We ran r2SCAN meta-GGA on chromium at the coincidence interface joining Ru(0001) to β-Si3N4(0001) (substituting on the most compressed Ru site, one solute atom per 1.58 nm², matched at 25:3 surface cells, rotated by 30°, Si3N4 strained by 2.6% and 2.6%) (remark: not checked against measurements; an idealized interface, with no sites tried inside the Si3N4) and found that its dopant or impurity segregation energy, bulk Ru substitutional site as zero (negative if trapped) is -0.48 eV.

When V_O defect in the interface region of a-Al2O3 on a-SiO2 (6.1 Å into the amorphous SiO2 from interface 1, total charge 0, reaction: among the atoms of Si-Si + a free H atom, a step that forms Si-H) is calculated with r²SCAN+rVV10 (remark: one path at one site in one model; may include a change elsewhere in the stack; not checked against measurements), the final-state energy relative to the neutral site and a free H atom is -3.54 eV.

We ran HSE06 on r²SCAN geometries on an O atom (bonded to 4 Zn at 2.01 to 2.11 Å) in indium zinc oxide (amorphous, 1 In per 5 Zn) (defect-free, quenched sample 6) (remark: such values missed their lab check; a learned potential made the glass) and found that its NQCC C_Q for ¹⁷O is 2.85 MHz.

We ran r²SCAN on r²SCAN+rVV10 geometries on an In atom (bonded to Cl, and to Si of the surface) of intact adsorbed InCl3 on bare NiSi (010) substrate (Pnma axes, b < a, c) (coverage 0.89 per nm²) (remark: the thin slab distorts; the surface is metastable, as it has a lower form; partly dissociated, with a bond stretched by over 18%; at best metastable, as a reacted form is lower) and found that its Bader charge on In in the ground state is 0.82 e, its Bader charge on core-ionised In, counting the hole's positive charge is 0.98 e and its core-hole-induced increase in the adsorbate's Bader electron count (overestimates CT) is 0.84.

We ran LAK on r²SCAN geometries on an O atom (bonded to 2 In and 1 Ga; 3.43 Å from the defect) at an O vacancy holding two H (charge 0; as two H on metals; the missing O was bonded to 1 In and 2 Ga; nearest metals Ga at 2.0 Å, Ga at 2.2 Å, In at 2.3 Å, Ga at 2.8 Å and Ga at 3.5 Å) in amorphous In-Ga oxide (In:Ga = 1:2) (remark: such values missed their lab check; a learned potential made the glass) and found that its NQCC C_Q for ¹⁷O is 4.44 MHz.

When Mn_{Al} in B3 aluminium arsenide (in its lowest form at each charge) is calculated with HSE06 hybrid DFT (remark: not checked against measurements), the acceptor ionization energy (0/−1) is 0.36 eV, the rate of change with pressure of ET − EV for the (0/-1) level is 10 meV/GPa and the d[EC − ε(0/-1)]/dP is -31 meV/GPa.

When Ni_{i} in alpha-gallium sesquioxide (R-3c, No. 167) (charge +2, 2 unpaired electrons) is calculated with HSE06 (partly with r²SCAN force constants) + T-matrix (remark: not checked against measurements; the defect's scattering is probably a little low; a charged defect's resonance can depend on the cell's size; leaves out scattering by the defect's spin or reorientation), the first (lowest) phonon-scattering resonance frequency, from phase shifts, whether sharp or broad is 3.9 THz.

We ran PBEsol ΔSCF on r²SCAN geometries on an O atom (bonded to 1 Zr at 2.12 Å, 2 W at 2.15 to 2.17 Å and 1 La at 2.53 Å; bonded to the added La; 1.5 Å outside the electrode's outer plane that the polarization points towards) at La on Zr's site (2.7 Å into the orthorhombic Hf0.5Zr0.5O2 from the electrode's outer plane that the polarization points towards) in a stack of slab of orthorhombic Hf0.5Zr0.5O2 between the (001) faces of two tungsten electrodes, with a further 6.0 O atoms per square nanometre (remark: atoms' shifts narrowly missed their lab check; one small model of the interface; the stack has a lower, rebuilt form; includes a wider rearrangement of the stack; the shift's zero is unsure by a few tenths of an eV) and found that its oxygen 1s binding-energy shift relative to the mean line of defect-free orthorhombic Hf0.5Zr0.5O2 atoms 3 to 5.5 Å from the metal is 0.04 eV, its initial-state part of the O 1s shift (relative to the mean line 3 to 5.5 Å from the metal in the orthorhombic Hf0.5Zr0.5O2 without the defect) is 0.67 eV and its final-state (screening) part of the O 1s shift (relative to the mean line 3 to 5.5 Å from the metal in the orthorhombic Hf0.5Zr0.5O2 without the defect) is -0.63 eV.

When an H atom (of a hydroxyl; nearest O at 0.996 and 1.66 Å; its O has Zn at 1.94 Å (which has 4 O), Zn at 2.08 Å (4 O), Zn at 2.26 Å (5 O)) at interstitial H (charge -1; as a hydroxyl; nearest metals Zn at 2.3 Å, Zn at 2.3 Å, Zn at 2.5 Å, Zn at 2.6 Å and Zn at 2.8 Å) in amorphous In-Ga-Zn oxide (In:Ga:Zn = 2:1:3) is calculated with HSE06 on r²SCAN geometries (remark: such values missed their lab check, which had only other elements; a learned potential made the glass; metals trap two of the electrons, and in HSE06 such forms are almost never as stable as charge +1; includes a lasting rearrangement of the glass), the C_Q (e²qQ/h) of ²H is 0.205 MHz and the electric-field-gradient (EFG) asymmetry η is 0.10.

When an O atom (bonded to 2 In and 1 Ga; 3.85 Å from the defect) at an O vacancy with one H 3.7 Å away (charge -1; as H on metal; the missing O was bonded to 1 In, 1 Ga and 1 Zn; the metals nearest to the vacant site are In at 2.2 Å, In at 2.6 Å, Ga at 3.3 Å, Zn at 3.6 Å and Ga at 3.8 Å) in amorphous phase of In-Ga-Zn-O with 2:1:1 cation stoichiometry is calculated with r2SCAN meta-GGA (remark: not checked against measurements; a learned potential made the glass; it may ionize in a larger cell; metals trap two of the electrons, and in HSE06 such forms are almost never as stable as charge +1; includes a lasting rearrangement of the glass; without the cell's charged background, about 0.2 eV higher per unit of positive charge; with the core hole its sign may differ), the initial-state contribution to the O 1s binding energy shift from the average over O atoms in the defect-free film is 0.00 eV and the initial-state oxygen 1s core-electron binding energy minus that of the same atom without the defect is 0.18 eV.

When the reaction Zr(MeCp)* + H* → Zr* + MeCpH* on Al-terminated D023-ZrAl3(110) (MeCpH: 1-methylcyclopentadiene) is calculated with harmonic transition-state theory on rev-vdW-DF2 (remark: this method missed its lab check on barriers; the path's real top is probably higher; a lower minimum lies just before the saddle; only an estimate, as no saddle converged), the log10 of the site-normalized forward rate constant in s⁻¹ at unit coverages, 200 °C is -19.4, the log10 of the site-normalized forward rate constant in s⁻¹ at unit coverages, 300 °C is -13.8 and the log10 of the site-normalized forward rate constant in s⁻¹ at unit coverages, 400 °C is -9.8.

We ran HSE06 on r²SCAN geometries on an O atom (bonded to 1 In and 2 Ga; 2.77 Å from the defect) at an O vacancy (charge +2; the missing O was bonded to 3 In and 1 Ga; nearest metals In at 2.4 Å, Ga at 2.5 Å, In at 2.5 Å, In at 2.6 Å and Ga at 3.3 Å) in indium gallium oxide (amorphous, 2 In per 1 Ga) (remark: such values missed their lab check; a learned potential made the glass; includes a lasting rearrangement of the glass) and found that its NQCC C_Q for ¹⁷O is 5.52 MHz.

When Mg on Zr's site next to N on O's site in monoclinic ZrO2 (P21/c) (charge +3, on the O site with 3 Zr at 2.05 to 2.16 Å) is calculated with r2SCAN meta-GGA (remark: such values missed their lab check), the initial-state O 1s core-level shift ΔEB with respect to the perfect crystal for the atom at 1.3 Å from the defect centre is 4.42 eV, the initial-state O 1s core-level shift ΔEB with respect to the perfect crystal for the atom at 1.4 Å from the defect centre is 4.47 eV, the initial-state O 1s core-level shift ΔEB with respect to the perfect crystal for the atom at 2.4 Å from the defect centre is 0.41 eV, the initial-state O 1s core-level shift ΔEB with respect to the perfect crystal for the atom at 2.7 Å from the defect centre is 0.14 eV, the O 1s binding energy shift from the defect-free crystal in the initial-state approximation, for one atom 2.9 Å from the defect centre (lower value of 2 site types at this distance) is 0.06 eV and the initial-state ΔEB(O 1s) w.r.t. perfect crystal (one atom at r = 2.9 Å from defect center, higher-valued of 2 site types at this r) is 0.31 eV.

When the etch step CF3I(g) → CF3 (on 1 O) + I (on 1 Al), with the surface's O-Al and O-Al formed (CF3I breaking its C-I bond) on bare α-Al2O3(0001) slab (1.37 nm² cell) is calculated with HSE06-D3(BJ)//r²SCAN+rVV10 (remark: the saddle may be that of another motion), the calculated thin-slab bandgap (transition state, surface states included) is 1.07 eV.

When substitutional beryllium on an ruthenium site in a-Ru50Ti50 (mean over sites) is calculated with RPBE on r²SCAN geometries (remark: the same calculation in r2SCAN missed its lab check; a learned potential made the glass; sites were chosen for an easy hop of the host's atom), the vacancy-mechanism activation energy referenced to Ru self-diffusion, ΔEm − Eb with Eb positive for attraction is 0.16 eV.

When a C atom (in C4H10Ga; bonded to 2 H, C and Ga; one of 2 alike) of reacted GaEt3 (split into C4H10Ga (on Ge) and C2H5 (on Si)) on (100)-oriented Si0.5Ge0.5 with a bare surface (tilted dimers, p(2×2) superstructure) (coverage 0.82 per nm²) is calculated with r²SCAN on r²SCAN+rVV10 geometries (remark: one random arrangement of the alloy; other products may be lower), the Bader charge on C in the ground state is -0.34 e, the Bader charge on core-ionised C, counting the hole's positive charge is -1.18 e and the core-hole-induced increase in the adsorbate's Bader electron count (overestimates CT) is 0.33.

We ran HSE06 on r²SCAN+rVV10 geometries on Pca2₁ HfO2 with 6.25% Lu on cation sites, compensated by vacancies on 1.56% of O sites ((111) film at -2% biaxial strain, one quasi-random Hf30Lu2O63 cell, uniform polarization reversal with the polar and spacer layers swapping roles) and found that its calculated band gap (at the transition state) is 5.39 eV.

We ran HISS on the v_{O}-v_{O} associate in hafnium zirconate (Pc, No. 7) (on the O site with 2 Hf + 1 Zr neighbours at a mean 2.11 Å and the O site with 2 Hf + 2 Zr neighbours at a mean 2.19 Å, net spin 0 μB at charge +2 and 1 μB at charge +1) and found that its mass-weighted structural difference ΔQ = (Σ mi ΔR_i²)^½ between charge states +2 and +1 is 3.72 amu^½ Å and its largest single-atom relaxation between charge states +2 and +1 is 0.33 angstrom.

We ran ωB97M(2) with measured sublimation enthalpies and rev-vdW-DF2's formation energy of the solid on the reaction Ru(tmm)(CO)3(g) + 6 AlH3(N(CH3)3)(g) → RuAl6(s) + 6 N(CH3)3(g) + 4/3 CH3CHCH2(g) + 3 CO(g) + 8 H2(g) (tmm: trimethylenemethane) (remark: the same calculation in ωB97M-V missed its lab check) and found that its ΔHr at 298 K is 0.09 eV.

When the Cd_{Ga}-Be_{Ga} associate in hexagonal gallium mononitride (in its lowest form at each charge) is calculated with r2SCAN meta-GGA (remark: the pair may not be bound; not checked against measurements), the relaxation volume at charge -2, Fermi level at the top of the valence band is 2.0 Å^3, the charge-state -2 relaxation volume, Fermi level pinned to the conduction band edge is -9.5 Å^3, the linear strain dependence of the formation energy under in-plane biaxial tension on (001), defect charge -2, Fermi level pinned at the valence band edge is 16 meV/%, the strain derivative of the defect formation energy for uniaxial stress along [100] (tensile strain positive), charge state -2, EF at the VBM, minimum over defect orientations is 0 meV/% and the max. dE_f/dε over orientations (uniaxial stress ∥ [100], tensile ε > 0, q = -2, EF = E_VBM) is 11 meV/%.

When a Zn atom (bonded to 5 O; to 4 O without the defect; 2.53 Å from the defect) at interstitial H (charge -1; as a hydroxyl; nearest metals Zn at 2.5 Å, In at 2.6 Å, In at 2.6 Å, In at 2.7 Å and In at 3.1 Å) in indium zinc oxide (amorphous, 5 In per 1 Zn) is calculated with LAK on r²SCAN geometries (remark: such values missed their lab check; a learned potential made the glass; it may ionize in a larger cell; metals trap two of the electrons, and in HSE06 such forms are almost never as stable as charge +1; includes a lasting rearrangement of the glass), the ⁶⁷Zn quadrupole coupling constant (C_Q) is 8.3 MHz.

When Pd on Si's site in β-Si3N4 (P63/m) (charge -2, spin 1, about Cs symmetry, nucleus: N with 3 Si at 1.74 to 1.76 Å, 3.0 Å from the atom with the most spin) is calculated with HSE06 hybrid DFT, the smallest-magnitude principal value of the ¹⁴N hyperfine tensor is 1.55 MHz, the ¹⁴N A-tensor eigenvalue of intermediate magnitude is 1.64 MHz, the principal ¹⁴N hyperfine coupling constant of largest magnitude is 4.21 MHz and the part of the ¹⁴N hyperfine constant a_iso due to core-electron spin polarization is -0.72 MHz.

We ran r²SCAN+rVV10 on rev-vdW-DF2 geometries on an ordered monolayer of the phosphonic acid C12H24F3O3P (R-PO(OH)2 → RPO3H* + ½ H2, R = 12,12,12-trifluorododecyl) on bare (0001)-oriented cobalt surface (3.81 molecules per nm², 1 per cell) (remark: not checked against measurements; uncertain by about 0.2 μB) and found that its adsorption-induced change in the spin magnetic moment of the ferromagnetic slab is 0.4 μB per molecule.

We ran LAK on r²SCAN geometries on a Zn atom (bonded to 4 O; 3.52 Å from the defect) at an O vacancy (charge 0; the missing O was bonded to 1 In and 2 Zn; nearest metals Zn at 1.4 Å, Zn at 1.7 Å, In at 1.9 Å, Zn at 3.4 Å and Zn at 3.5 Å) in indium zinc oxide (amorphous, 1 In per 1 Zn) (remark: such values missed their lab check; a learned potential made the glass) and found that its ⁶⁷Zn quadrupole coupling constant (C_Q) is 24.5 MHz.